## adsorbate-free Cu(100), one impact of a neutral 50 eV Ar atom, 0° incidence along the surface normal, b = 0.95 Å and b = 1.75 Å for two top-layer Cu atoms, T_s = 0 K
r2SCAN molecular dynamics results
remark: one trajectory, not a mean
kinetic energy of the atoms that stay (at the run's end, after 652 fs): 6.58 eV
gain in potential energy (at the run's end, after 652 fs): 8.65 eV
energy carried off by the damping that stands for the surrounding solid (at the run's end, after 652 fs): 33.50 eV

## reconstructed F-terminated a-SiO2 surface, one impact of a neutral 25 eV Kr atom, normal incidence, aimed 0.1 Å from the highest Si atom, on a line passing 0.89 Å from an F 0.8 Å above the top and 0.10 Å from an Si 0.4 Å below the top, slab at 0 K
r2SCAN molecular dynamics results
remark: the total energy wasn't well conserved; one trajectory, not a mean; a learned potential made the glass
kinetic energy of the atoms that stay (at the run's end, after 468 fs): 5.06 eV
gain in potential energy (at the run's end, after 468 fs): 9.36 eV
energy carried off by the damping that stands for the surrounding solid (at the run's end, after 468 fs): 10.86 eV